We ran BEEF-vdW on CrPt4RhP (P4/mmm) and found that its electronic density of states near the Fermi level (within about 0.2 eV) is 1.149 states/eV per atom, its spin polarization around the Fermi energy is 66.00 % and its max. atomic spin moment ms is 2.906 Bohr magnetons.
We ran r2SCAN meta-GGA on cubic Pt7W (Fm-3m) (remark: doubtful) and found that its electronic density of states near the Fermi level (within about 0.2 eV) is 1.268 states/eV per atom.
We ran TASK on Pu (Fddd) (+3.6% biaxial strain in the (010) plane, other dimensions held) and found that its electronic density of states near the Fermi level (within about 0.2 eV) is 2.155 states/eV per atom and its average Fermi velocity is 2.509 10⁵ m/s.
We ran v2-sregTM on orthorhombic Fe4GeP3Sr2 (Amm2) and found that its electronic density of states near the Fermi level (within about 0.2 eV) is 0.562 states/eV per atom.